Computed values

rhombohedral BaCuZn2 in R-3m by SCAN (remark: doubtful: it includes the strain energy of another functional's geometry) → heat of formation -0.19 eV/atom